DFT results

When perovskite KCoF3 (Pm-3m) (transition: Néel) is calculated with r2SCAN+U fit to orders, Monte Carlo, the Néel temperature by the fit to orders is 137 K. In experiments on KCoF3 (Pm-3m), the Néel temperature is 114 K (cubic perovskite).
We ran r2SCAN+U fit to orders, Monte Carlo on TlCoF6 (P-1) (transition: Néel) and found that its Néel temperature by the fit to orders is 15 K.
When vanadium(IV) fluoride (VF4) (Cmce) is calculated with r2SCAN+U+rVV10 fit to orders, Monte Carlo, the Néel temperature by the fit to orders is 19 K.
When CoMnF6 (P2/c) (transition: Néel) is calculated with r2SCAN+U fit to orders, Monte Carlo, the Néel temperature by the fit to orders is 233 K.